Computed values

Q: What does r²SCAN give for cubic Ru (Fm$\bar{3}$m) (in biaxial tension in (110), equal strains in the plane, free along its normal) (remark: past the first instability in r2SCAN)?
A: The stored elastic energy when biaxially strained by 4% is 85.1 meV atom⁻¹, the stored elastic energy when biaxially strained by 6% is 181.1 meV atom⁻¹, the stored elastic energy when biaxially strained by 8% is 302.9 meV atom⁻¹, the stored elastic energy when biaxially strained by 10% is 443.6 meV atom⁻¹, the stored elastic energy when biaxially strained by 12% is 597.0 meV atom⁻¹ and the stored elastic energy when biaxially strained by 14% is 758.1 meV atom⁻¹.

Task: estimate the r²SCAN result for the point defect Ir$_\text{Ti}$ in rutile TiO$_{2}$ (net spin 1 μB at charge 0 and 0 μB at charge -1) (remark: depends on the cell's size; such barriers missed their lab check, and real ones can be far lower).
Answer: electron capture barrier E$_{b}$ (classical, CCD, initial charge state q = 0) 0.11 eV and nonradiative electron capture barrier in the Marcus approximation, charge state 0 before capture 0.10 eV

Task: estimate the HSE result for the (Mg$_\text{Si}$–Ge$_\text{Si}$) defect complex in α-quartz SiO$_{2}$ (charge -1, spin 1/2, about C1 symmetry, nucleus: Si with 4 O at 1.61 to 1.63 Å, 3.76 Å from the atom with the most spin) (remark: HSE06, which gave the structure, may spread the hole too far; the isotropic part lacks core polarization).
Answer: ²⁹Si a$_{iso}$ 18.4 MHz and axial spin-dipolar term b of the ²⁹Si A-tensor (A∥ = a$_{iso}$ + 2b) -1.52 MHz

Task: estimate the PBEsol ΔSCF on r2SCAN+rVV10 geometries result for a surface Si atom (bonded to Cl and 2 Si, and to C of the adsorbate; 1.8 Å below the adsorbate-free surface's top heavy atom) beside reacted HCHO (inserted into a surface Si-Si bond) on Si(100)-(2×1):Cl with Cl–Si–Si–Cl dimers (coverage 0.85 per nm²) (remark: other products may be lower).
Answer: Si 2p3/2 core-level binding energy (CLBE, from the surface's pre-adsorption vacuum level, aligned to one measured peak) 105.79 eV and Si 2p3/2 binding energy shift relative to the substrate peak 0.78 eV

Q: What does HSE06 on r2SCAN+rVV10 geometries give for 2H-MoS2 (P63/mmc) with Zr on 12.5% of the Mo sites (2.3×10²¹ cm⁻³) (bulk layered crystal, periodic array of neutral dopants, at the undoped r2SCAN+rVV10 lattice, no spin-orbit coupling) (remark: not checked against measurements)?
A: The computed host E$_{g}$ without dopants is 1.489 eV.

Q: What does r²SCAN give for Cl substituting for Si at the coincidence interface of tetragonal MoSi$_{2}$(110) with bcc Ta(110) (one solute atom per 1.06 nm², matched at 3:7 surface cells, rotated by 24.7°, Ta strained by 1.4% and -3.1%) (remark: this method missed its lab check; an idealized interface, with no sites tried inside the Ta; the conductor would break within itself first)?
A: The free-surface minus interface segregation energy per solute atom (Rice-Wang, negative = embrittling), with the solute on the MoSi$_{2}$ fracture surface is -3.60 eV and the ΔW$_{sep}$/A, solute on the MoSi$_{2}$ fracture surface is -0.54 J/m2.

Q: What does HISS + transition-state theory with r2SCAN prefactors give for H interstitial defect in a low-density amorphous InGaZnO$_{4}$ network (4.75 g cm⁻³) (168-atom sample no. 4) (remark: a learned potential made the glass; the activation energy is too high, to judge by measurements)?
A: The log10 D (cm²/s) at 100 °C, q = +1 is -17.0, the log10 D (cm²/s) at 200 °C, q = +1 is -13.8, the log10 D (cm²/s) at 300 °C, q = +1 is -11.8 and the log10 D (cm²/s) at 400 °C, q = +1 is -10.5.

Q: What does ωB97M-V/SMD//B3LYP-D4 give for aqueous H$_{2}$O$_{2}$–F⁻ oxidation of the Si–Si bond of Si(SiH$_{3}$)$_{2}$F–SiH$_{3}$ as a molecular model of silicon (3 further explicit waters, etchant at 1 mol/L, its parts already together, multistep oxidation) (remark: this method missed its lab check; the change with temperature is unreliable)?
A: The Δ‡G at 80 °C (greatest increase from the reactants or any preceding local minimum) is 56.7 kJ/mol and the log₁₀(k$_{TST}$/s⁻¹) per bond (80 °C, [preassociated etchant] = 1 M) is 4.5.

Task: estimate the r2SCAN+rVV10 result for a short-circuited capacitor of tetragonal P4mm BaTiO$_{3}$ (001) between a SrO-terminated SrRuO$_{3}$(001) bottom electrode and an Ir(001) top electrode (17 cation planes thick, ending in TiO2, cubic perovskite SrRuO3 and fcc Ir strained to fit the film, abrupt single-domain model, polarized away from the top interface, reached by spontaneous reversal from the opposite polarity) (remark: the same calculation in HSE06 missed its lab check; sensitive to spin; a band edge is near the Fermi level in r2SCAN+rVV10, so carriers may spill into the film).
Answer: electron Schottky barrier height with polarization pointing away from the interface 0.44 eV, electron Schottky barrier height with polarization pointing toward the interface 0.19 eV, depth of the valence-band maximum below the electrode Fermi level (P away from the interface) 1.78 eV and hole barrier height for polarization directed toward the interface 2.03 eV

Q: What does PBEsol ΔSCF on r2SCAN+rVV10 geometries give for an I atom (bonded to Co and Si of the surface) of reacted HfI4 (split into HfI3 (on Co and Si) and I (on Co and Si)) on bare CoSi2(111), ending in a Si-Co-Si trilayer (coverage 0.91 per nm²) (remark: its lab check passed, but had no case like this; other products may be lower)?
A: The I 3d5/2 BE (vs. E$_{F}$, one-point calibration to experiment) is 619.37 eV.

Task: estimate the r2SCAN+rVV10 result for a surface Si atom (bonded to Cl and 2 Ge, and to F of the adsorbate; 1.2 Å below the adsorbate-free surface's top heavy atom) beside reacted F2 (split into 2 × F (on Si)) on Cl/Si$_{0.5}$Ge$_{0.5}$(100)-(2×1) with two Cl per dimer, one on each atom (coverage 0.82 per nm²) (remark: one random arrangement of the alloy; other products may be lower).
Answer: r(Si-Cl) 2.03 angstrom, minimum Si–Ge bond length 2.44 angstrom, maximum Si–Ge bond length 2.45 angstrom and Si–F bond length to the adsorbate 1.61 angstrom

Task: estimate the r²SCAN result for an O atom (bonded to 1 In and 2 Ga; 2.69 Å from the defect) at interstitial H (charge -1; as H on metal; nearest metals In at 1.9 Å, In at 1.9 Å, In at 2.8 Å, Ga at 3.0 Å and Ga at 3.1 Å) in amorphous In-Ga-Zn oxide (In:Ga:Zn = 2:3:1) (remark: such values missed their lab check; a learned potential made the glass; usually not the lowest form at this charge; includes a lasting rearrangement of the glass; the sign means little, as η is near 1).
Answer: ¹⁷O QCC (C_Q) 4.58 MHz and quadrupole asymmetry parameter η 0.98